First-principles data

We ran r2SCAN on CrIr<sub>5</sub> (space group Cmmm, #65) and found that its formation energy per atom is -0.15 eV per atom.
We ran r2SCAN+U+rVV10 on Rb<sub>2</sub>MnF<sub>4</sub> (space group I4/mmm, #139) and found that its formation energy per atom is -3.02 eV per atom.
We ran r2SCAN on ordered Sr<sub>1.5</sub>Ca<sub>0.5</sub>MnO<sub>4</sub> (space group P4mm, #99) and found that its formation energy per atom is -2.78 eV per atom.
We ran r2SCAN+rVV10 on Er5As4Se (space group Immm) and found that its formation energy per atom is -1.91 eV per atom.
We ran OFR2 on MnFeCo<sub>2</sub> (space group P4/mmm, #123) and found that its formation energy per atom is -0.13 eV per atom.
When Na<sub>2</sub>MnF<sub>8</sub> (space group Pnma, #62) is calculated with r2SCAN+rVV10, the formation energy per atom is -2.20 eV per atom.
We ran r2SCAN on Mg<sub>8</sub>InSb<sub>7</sub>F<sub>40</sub> (space group P1, #1) and found that its formation energy per atom is -3.04 eV per atom.
We ran HSE06+D3 on Li<sub>3</sub>PS<sub>4</sub> (space group I-42m, #121) and found that its formation energy per atom is -1.08 eV per atom.
We ran r2SCAN on KNd<sub>2</sub>NbO<sub>6</sub> (space group C2/m, #12) and found that its formation energy per atom is -3.26 eV per atom.
When tetragonal SrSnO<sub>3</sub> (space group I4/mcm, #140) is calculated with r2SCAN+rVV10, the formation energy per atom is -2.56 eV per atom.
We ran r2SCAN on Cu<sub>2</sub>ZrSn (space group P6<sub>3</sub>/mmc, #194) and found that its formation energy per atom is -0.31 eV per atom.
When K<sub>16</sub>Na<sub>16</sub>PbO<sub>3</sub>(TeO<sub>3</sub>)<sub>15</sub> (space group P3, #143) (spin polarisation off) is calculated with r2SCAN, the formation energy per atom is -1.56 eV per atom.
When Sc2Sn3 (space group P-1) is calculated with r2SCAN, the formation energy per atom is -0.48 eV per atom.
We ran r2SCAN on MgZnO2 (space group P3m1) and found that its formation energy per atom is -2.25 eV per atom.
When CaMg<sub>15</sub>Te<sub>8</sub>S<sub>8</sub> (space group C2, #5) is calculated with HSEsol, the formation energy per atom is -1.29 eV per atom.
When Co<sub>11</sub>PdGa<sub>24</sub> (space group I4/mmm, #139) is calculated with r2SCAN, the formation energy per atom is -0.21 eV per atom.
We ran r2SCAN on AgHgO<sub>2</sub> (space group P-1, #2) and found that its formation energy per atom is -0.27 eV per atom.
When YTaB4 (space group Pbam) is calculated with r2SCAN, the formation energy per atom is -0.69 eV per atom.
When Zn<sub>8</sub>Ti<sub>7</sub>SiN<sub>16</sub> (space group P1, #1) is calculated with r2SCANh, the formation energy per atom is -1.08 eV per atom.
We ran r2SCAN on Zr<sub>2</sub>ZnN (space group Cmcm, #63) and found that its formation energy per atom is -1.15 eV per atom.
When CsTbZnSe<sub>3</sub> (space group Cmcm, #63) is calculated with r2SCAN+rVV10, the formation energy per atom is -1.67 eV per atom.
We ran r2SCAN+rVV10 on SrCa<sub>2</sub>P<sub>2</sub> (space group P-3m1, #164) and found that its formation energy per atom is -1.35 eV per atom.
When ordered In<sub>0.5</sub>Al<sub>0.5</sub>N (space group Pna2<sub>1</sub>, #33) is calculated with HSE06, the formation energy per atom is -0.70 eV per atom.
We ran r2SCAN on Ra<sub>3</sub>LaMn<sub>2</sub>O<sub>8</sub> (space group Amm2, #38) and found that its formation energy per atom is -2.71 eV per atom.